Calculated properties

RuO2 [P42/mnm], +1% uniaxial strain along [100]; CHGNet 0.3.0 (machine-learned potential); energy relative to the unstrained cell: 0.100 meV/atom; uniaxial stress, positive in tension: 0.392 GPa
BaCaNi [P21/m], +2% uniaxial strain along [100]; GAM; energy relative to the unstrained cell: 0.694 meV/atom; uniaxial stress, positive in tension: 0.391 GPa
MoP [P-6m2], +2.4% uniaxial strain along [1-100], other dimensions held; PET-MAD-S 1.6 (machine-learned potential); energy relative to the unstrained cell: 8.688 meV/atom; uniaxial stress, positive in tension: 7.864 GPa
La4Ti3O12 [R-3], +1.2% biaxial strain in the (11-20) plane; PET-OMat-S (machine-learned potential); energy relative to the unstrained cell: 2.847 meV/atom; mean in-plane stress, positive in tension: 2.926 GPa
stannite-type Cu₂ZnGeSe₄, -2% equibiaxial strain in (001); r2SCAN; energy relative to the unstrained cell: 4.642 meV/atom; mean in-plane stress, positive in tension: -1.740 GPa
Ba₂SrCl₆ [No. 189], +4.5% [11̄00]/[0001] shear strain; PBEsol; energy relative to the unstrained cell: 3.407 meV/atom; shear stress: 0.909 GPa
Ga₃Al₂N₄P [No. 160], -1% equibiaxial strain in (101̄0); HSE12; energy relative to the unstrained cell: 2.635 meV/atom; mean in-plane stress, positive in tension: -3.601 GPa
CsNa₂BiBr₆ [No. 146], -2.4% equibiaxial strain in (0001); PET-OMat-S (machine-learned potential); energy relative to the unstrained cell: 3.065 meV/atom; mean in-plane stress, positive in tension: -0.566 GPa
ordered Ca₀.₂₅Sr₀.₇₅S [No. 123], +3% equibiaxial strain in (100); LDA; energy relative to the unstrained cell: 16.05 meV/atom; mean in-plane stress, positive in tension: 3.282 GPa
SrLaAu2P2 [P-3m1], -3.6% uniaxial strain along [11-20]; PET-OMAD-S (machine-learned potential); energy relative to the unstrained cell: 11.71 meV/atom; uniaxial stress, positive in tension: -4.623 GPa
BeZnSe₂ [No. 160], +3% axial strain in the [0001] direction; PBEsol; energy relative to the unstrained cell: 6.498 meV/atom; uniaxial stress, positive in tension: 3.738 GPa
Al₂Tl₂SSe₃ [No. 156], -1% equibiaxial strain in (0001); PBEsol; energy relative to the unstrained cell: 1.612 meV/atom; mean in-plane stress, positive in tension: -1.172 GPa
A15 V₃Au [No. 223], +2.4% (001) biaxial strain, out-of-plane dimension fixed; OFR2; energy relative to the unstrained cell: 22.94 meV/atom; mean in-plane stress, positive in tension: 10.83 GPa
InAl₂P₃ [No. 119], +1% axial strain in the [001] direction; PBEsol; energy relative to the unstrained cell: 0.470 meV/atom; uniaxial stress, positive in tension: 0.722 GPa
AlN [Fm-3m], +2.4% biaxial strain in the (001) plane, other dimensions held; MEAM (force field); energy relative to the unstrained cell: 17.77 meV/atom; mean in-plane stress, positive in tension: 12.70 GPa
MgIr₂Sn₂ [No. 164], +1.5% (112̄0) biaxial strain, out-of-plane dimension fixed; PET-OMat-S (machine-learned potential); energy relative to the unstrained cell: 7.335 meV/atom; mean in-plane stress, positive in tension: 3.862 GPa
cubic BAs [No. 216], +3.6% [110]/[001] shear strain; r2SCAN; energy relative to the unstrained cell: 8.730 meV/atom; shear stress: 5.663 GPa
YScAl₂N₄ [No. 10], +1.2% equibiaxial strain in (001); PBEsol; energy relative to the unstrained cell: 4.537 meV/atom; mean in-plane stress, positive in tension: 5.829 GPa
ordered Ge₀.₂₅Si₀.₇₅ [No. 51], under uniaxial strain of +2% in the [100] direction, other dimensions fixed; GFN1-xTB (tight binding); energy relative to the unstrained cell: 3.956 meV/atom; uniaxial stress, positive in tension: 2.750 GPa
Au₃CuAg₂ [No. 12], +3% axial strain in the [010] direction; EAM (force field); energy relative to the unstrained cell: 2.395 meV/atom; uniaxial stress, positive in tension: 1.641 GPa
ScGa2AlN4 [Cmmm], +3% biaxial strain in the (010) plane; TPSS; energy relative to the unstrained cell: 16.33 meV/atom; mean in-plane stress, positive in tension: 8.607 GPa
2H-Au, +1% axial strain in the [112̄0] direction; EAM (force field); energy relative to the unstrained cell: 0.450 meV/atom; uniaxial stress, positive in tension: 0.828 GPa
SrTiO₃ [No. 148], -1.5% equibiaxial strain in (101̄0); rigid-ion Morse (force field); energy relative to the unstrained cell: 4.373 meV/atom; mean in-plane stress, positive in tension: -3.467 GPa
CaMg₃Se₄ [No. 8], under uniaxial strain of -3.6% in the [010] direction, other dimensions fixed; vdW-DF3-opt1; energy relative to the unstrained cell: 7.340 meV/atom; uniaxial stress, positive in tension: -2.329 GPa
Ba₂GeO₄ [No. 139], under uniaxial strain of +2% in the [001] direction, other dimensions fixed; rigid-ion Morse (force field); energy relative to the unstrained cell: 3.349 meV/atom; uniaxial stress, positive in tension: 3.522 GPa
MgSe [No. 136], +2.25% [001]/[110] shear strain; r2SCAN; energy relative to the unstrained cell: 0.639 meV/atom; shear stress: 0.336 GPa
Be₄SO₃ [No. 38], +2% (001) biaxial strain, out-of-plane dimension fixed; SevenNet-0 (machine-learned potential); energy relative to the unstrained cell: 8.506 meV/atom; mean in-plane stress, positive in tension: 7.288 GPa
SiS₂ [No. 33], -0.75% equibiaxial strain in (001); PET-OMAD-S (machine-learned potential); energy relative to the unstrained cell: 0.474 meV/atom; mean in-plane stress, positive in tension: -0.473 GPa
ScGaAl₂N₄ [No. 25], +1.5% equibiaxial strain in (001); vdW-DF2; energy relative to the unstrained cell: 3.517 meV/atom; mean in-plane stress, positive in tension: 3.013 GPa
zinc-blende CdTe [F-43m], +1.5% shear strain between [110] and [001]; LDA; energy relative to the unstrained cell: 0.510 meV/atom; shear stress: 0.333 GPa
SrMgAl₄ [No. 191], -2% axial strain in the [112̄0] direction; vdW-DF-cx (remark: doubtful: the k-mesh, or the interpolation on it, may be too coarse); energy relative to the unstrained cell: -0.818 meV/atom; uniaxial stress, positive in tension: -0.065 GPa
Co₂RhNi₃Mg₆ [No. 71], -2% equibiaxial strain in (001); PET-MAD-S 1.6 (machine-learned potential); energy relative to the unstrained cell: 8.046 meV/atom; mean in-plane stress, positive in tension: -4.963 GPa